Simulation summary

Ga$_{8}$Te$_{3}$Se$_{3}$S$_{2}$ in P3m1, #156 was studied in HSE06@PBE, where its calculated E$_{g}$ equals 0.82 eV.
Sn$_{4}$S$_{5}$Se$_{2}$Te in Cm, #8 (+2.25% biaxial strain in the (001) plane) was studied in LDA, where its calculated E$_{g}$ equals 0.00 eV.
InAl2As3 in P3m1 was studied in GW (G0W0@LDA), where its calculated E$_{g}$ equals 1.36 eV.
Within PBE+D3(BJ), Rb2SrSnIBr5 in Pmmm is found to have a calculated E$_{g}$ of 1.19 eV.